Calculated properties

Co<sub>2</sub>GeS<sub>4</sub> (I-42m, No. 121) by PBEsol+DMFT (remark: doubtful: the run may have ended in a false, metastable or unconverged electronic or spin state) => highest long-lived on-site d-electron moment in the paramagnetic (PM) phase 1.257 Bohr magnetons, largest instantaneous d-shell moment m<sub>inst</sub> 1.862 Bohr magnetons, quasiparticle mass enhancement factor m*/m<sub>b</sub> 3.177
Mg<sub>2</sub>CoAg (P4/mmm, No. 123) by PBEsol+DMFT => highest long-lived on-site d-electron moment in the paramagnetic (PM) phase 0.376 Bohr magnetons, largest instantaneous d-shell moment m<sub>inst</sub> 1.334 Bohr magnetons, quasiparticle mass enhancement factor m*/m<sub>b</sub> 1.698
MnSi<sub>2</sub> (Fm-3m, No. 225) by PBEsol+DMFT => highest long-lived on-site d-electron moment in the paramagnetic (PM) phase 1.436 Bohr magnetons, largest instantaneous d-shell moment m<sub>inst</sub> 2.212 Bohr magnetons, quasiparticle mass enhancement factor m*/m<sub>b</sub> 3.533
Zr3TiO8 (P-43m) by PBEsol+DMFT => highest long-lived on-site d-electron moment in the paramagnetic (PM) phase 0.040 Bohr magnetons, largest instantaneous d-shell moment m<sub>inst</sub> 1.179 Bohr magnetons